{"formula": "t-HfO2 (101) slab in vacuum (P42/nmc, 6 cation layers)", "case": "hkl for a 3.6 × 3.6 × 5.2 Å cell, adsorbate-free, 2 Hf → Sm substitution + 1 O vacancy per 45 Å² cell, Sm in cation layer 2 (surface = 1)", "xc": "LDA on r2SCAN+rVV10 geometries", "remark": "the same calculation in r2SCAN+rVV10 missed its lab check; the doped film is only metastable; the doped film is only metastable with the dopants in the middle", "segregation energy from the film's middle (negative if favorable) [eV per Sm]": -0.474}